{"formula": "α-aluminum oxide", "case": "indium-for-aluminum substitution, spin-polarized, total moment 1 μB at charge state +1 and 0 μB at charge state 0", "xc": "HISS", "remark": "from an extrapolated curve; such values missed their lab check", "relaxation energy (charge +1, from the geometry of charge 0) [eV]": 1.25, "Huang Rhys factor (charge +1, from the geometry of charge 0)": 20}
{"formula": "regular Hf-O bond in the near-interface region of HfO₂ on the (001) surface of Ge", "case": "1.8 Å into the amorphous HfO2 from interface 1, the upper (001) face of Ge against HfO2, total charge 0, reaction: among the atoms of Hf-O + H2O, a step that breaks Ge-Ge, O-Hf, O-Hf, Hf-O and O-H and forms Ge-O, Hf-O, Hf-O and O-H", "xc": "RPBE", "remark": "one path at one site in one model; a more direct path may be much lower; an end point may not be fully relaxed; r2SCAN's zero-point terms may not suit the hybrids; not checked against measurements", "energy of the transition state relative to the neutral site alone and H2O in the gas [eV]": 1.87}
{"formula": "β-Si₃N₄(0001) with 6.0 NH₂ and 6.0 NH per nm² after 4.0 NH₂ per nm² were exchanged for Cl", "case": "one impact of a neutral 25 eV Ar atom, θ = 0° from the surface normal, impact parameter b = 1.45 Å (Cl, height 0.3 Å) and 1.65 Å (H, depth 0.8 Å), T_slab = 0 K, depth = 0 at the topmost host atom, negative above", "xc": "r2SCAN molecular dynamics", "remark": "one trajectory, not a mean", "depth of the projectile (at 1.2 fs) [Å]": -3.73, "depth of the projectile (at 7.1 fs) [Å]": -3.08, "depth of the projectile (at 13 fs) [Å]": -2.43, "depth of the projectile (at 19 fs) [Å]": -1.80, "depth of the projectile (at 26.7 fs) [Å]": -1.09, "depth of the projectile (at 33.9 fs) [Å]": -0.54}
{"formula": "amorphous oxide with a metal composition of In:Ga:Zn = 2:3:1", "case": "O atom (bonded to 1 In, 1 Ga and 2 Zn; 2.53 Å from the defect) at interstitial H (charge -1; as H on metal; nearest metals In at 1.8 Å, Zn at 1.9 Å, Ga at 2.3 Å, In at 2.6 Å and In at 3.5 Å)", "xc": "DFT-r2SCAN", "remark": "not checked against measurements; a learned potential made the glass; usually not the lowest form at this charge; includes a lasting rearrangement of the glass; without the cell's charged background, about 0.2 eV higher per unit of positive charge; with the core hole its sign may differ", "initial-state O 1s binding-energy shift (relative to its element's mean in the defect-free film) [eV]": 0.26, "initial-state O 1s binding-energy shift (relative to the same atom without the defect) [eV]": -0.43}